Computed values

[AM05] LaZnGa3 in I-4m2, +5.4% shear strain between [100] and [001]: electronic density of states near the Fermi level (within about 0.2 eV) = 0.264 states/eV per atom